Calculated properties

- Ag2CdSiSe3S (P1): DFT (r2SCAN) shear modulus 13 GPa, Young's modulus 36 GPa
- orthorhombic GdCo₂B₆ (Immm, no. 71): DFT (r2SCAN) largest atomic moment 6.94 μB, magnetisation 0.00 T, size of the spin polarisation at Fermi level 0.00 %, lead of parallel spins over the best other order -4 meV per magnetic atom
- As2Se5 (P21/c): DFT (r2SCAN) bulk modulus 7 GPa
- B3 AlP: AFQMC on cohesion (with the RPA's size correction) cohesive energy by AFQMC 4.31 eV per atom, share of the cohesive energy that comes from correlation 38 % [expt.: cohesive energy = 193 kcal/mol]
- monoclinic AgCu₂F₆ (C2/m, no. 12): r²SCAN+U net moment 0.0 μB per atom
- CoAl₂O₄ spinel (100) surface: DFT (r2SCAN) surface energy 1.7 J/m²
- tetragonal Li₂ZnSnTe₄ (I4̄2m, no. 121): r²SCAN+rVV10 shear modulus 13 GPa, Young's modulus 34 GPa
- rhombohedral Bi₂MgTe₄ (R3̄m, no. 166): r²SCAN+rVV10 volume 33 Å³ per atom